DFT results

At the r2SCAN level, ordered YAs<sub>0.2</sub>Sb<sub>0.8</sub> (space group I4/mmm, tetragonal) shows a unit-cell parameter a of 4.343 Å, a lattice constant c of 30.65 Å, a density of 5.781 g/cm3, an average nearest-neighbour interatomic distance of 3.014 Å and a shortest interatomic distance of 2.911 Å. At the r2SCAN level, ordered Sn<sub>0.6</sub>Si<sub>0.4</sub> (space group Imma, orthorhombic) shows a unit-cell parameter a of 4.274 Å, a cell length b of 4.330 Å and a lattice constant c of 30.86 Å. According to r2SCAN, the Cd<sub>Tl</sub> defect (8-fold site) in Tl<sub>3</sub>CoCl<sub>5</sub> (space group I4/mcm, tetragonal) (on 1 of 12 sublattice sites) has a unit-cell parameter a of 8.350 Å, a lattice constant c of 14.56 Å, an average bond length at the dopant site (8 nearest neighbors) of 3.257 Å and a change in cell volume per atom of -0.278 %. According to r2SCAN, the Si<sub>Ge</sub> defect in Zr<sub>3</sub>RuAl<sub>3</sub>Ge<sub>2</sub> (space group P31m, trigonal) (on 1 of 6 sublattice sites) has a unit-cell parameter a of 6.653 Å, a lattice constant c of 4.052 Å, an average bond length at the dopant site (9 nearest neighbors) of 2.729 Å and a change in cell volume per atom of -0.420 %.